First-principles data

At the DFT (r2SCAN) level, KCo₂S₂ (space group I4/mmm) shows a mean Bader effective charge QB of K of 0.82 e, a mean Bader effective charge QB of Co of 0.66 e and a mean Bader effective charge QB of S of -1.07 e. According to DFT (r2SCAN), Zr₅Fe₆Al (space group Immm) has a mean Bader effective charge QB of Zr of 1.22 e, a mean Bader effective charge QB of Fe of -1.08 e and a mean Bader effective charge QB of Al of 0.40 e.